Computed values

GeBi2Se2Te2, two-dimensional (2D) nanosheet / DFT (LDA) / formation energy -0.15 eV per atom
MoSnSe4, two-dimensional (2D) nanosheet / revPBE / work function 5.11 eV
In2NP (Pmc2_1), +2% uniaxial strain along [100] / DFT-PBEsol / energy relative to the unstrained cell 2.708 meV/atom / uniaxial stress, positive in tension 2.161 GPa
Zr3Al3C5 (P63/mmc) / revPBE / density of states within about 0.4 eV of the Fermi level 0.094 states/eV per atom
zinc-blende SnGe / LAK / density of states within about 0.2 eV of the Fermi level 0.008 states/eV per atom
MgZnPI (P3m1) / PBE+D3 / volume 28.0 Å³ per atom
SrPbTi2O6 (P4/mmm), +2% biaxial strain in the (001) plane / r2SCAN+rVV10 / energy relative to the unstrained cell 10.55 meV/atom / mean in-plane stress, positive in tension 7.099 GPa
InGa2As3 (P3m1), +1.6% biaxial strain in the (10-10) plane / vdW-DF-C09 / energy relative to the unstrained cell 4.785 meV/atom / mean in-plane stress, positive in tension 1.857 GPa
InGa4P2As3 (R3m) / revPBE+D3(BJ) / formation energy -0.29 eV per atom
Zn5S3Se2 (Cm) / DFT (r2SCAN) / calculated smallest direct gap 2.260 eV
Ni3Sn2Sb2 (Cm), +2% biaxial strain in the (001) plane, other dimensions held / DFT-PBE / density of states within about 0.2 eV of the Fermi level 0.437 states/eV per atom
Sc3TiAl2O9 (P4/mmm) / DFT-PBEsol / calculated band gap 0.00 eV
Pb3Sn3STe5 (Pmmm), -0.75% uniaxial strain along [001] / DFT (r2SCAN) / lattice constant a 4.517 Å / lattice constant b 6.399 Å / lattice constant c 13.40 Å / density 7.064 g/cm³ / mean distance to the nearest neighbour 3.141 Å / shortest distance from Te to its first shell of neighbours 3.165 Å
CrTe2, sheet, +1.6% uniaxial strain along a shortest lattice vector / PET-OMat-S (machine-learned potential) / energy relative to the unstrained cell 0.710 meV/atom / uniaxial stress, positive in tension 0.402 N/m
orthorhombic perovskite barium titanate, +3% uniaxial strain along [010] / DFT-PBE / energy relative to the unstrained cell 4.985 meV/atom / uniaxial stress, positive in tension 3.959 GPa
HFeO2 (Cmcm) / DFT (r2SCAN) (remark: not the ground state) / density of states within about 0.2 eV of the Fermi level 0.186 states/eV per atom / spin polarisation near the Fermi level 31.53 % / largest spin moment on one atom 4.132 μB [measured: HFeO2 (α (goethite), Pnma): ordered moment 4 μB (for Fe)]
CsLiO (Cmcm) / PBE0@PBE / calculated smallest direct gap 3.748 eV
SnGeSTe (R3m) / optB88-vdW / calculated band gap 0.48 eV
MnFeCo2 (P2/m) / DFT-PBEsol (remark: doubtful: it includes the strain energy of another functional's geometry) / formation energy 0.11 eV per atom
GeSi3C4 (P3m1), -1% biaxial strain in the (0001) plane / DFT (LDA) / calculated band gap 1.87 eV
GaAl2As3 (P3m1), +1.5% biaxial strain in the (0001) plane, other dimensions held / GFN1-xTB (tight binding) / energy relative to the unstrained cell 4.538 meV/atom / mean in-plane stress, positive in tension 2.066 GPa
wurtzite LiF (P63mc), -2% biaxial strain in the (11-20) plane / GW (G0W0@PBE) / calculated smallest direct gap 12.03 eV [measured: unstrained LiF (Fm-3m): band gap 14.2 eV (single crystal, direct)]
SiPb (P63mc) / LDA (VWN) (remark: doubtful) / density of states within about 0.2 eV of the Fermi level 0.096 states/eV per atom
AlInGa2O6 (R3) / MACE-MPA-0 (machine-learned potential) / shear modulus (Hill average) 83.65 GPa / Young's modulus (Hill average) 217.9 GPa / elastic constant C11 335.5 GPa / elastic constant C12 155.1 GPa / elastic constant C13 103.8 GPa / elastic constant C33 275.9 GPa